Simulation summary

With GW (G₀W₀@PBE), we obtain for ordered Sn0.25Si0.75 (P-4m2) a calculated band gap of 0.65 eV.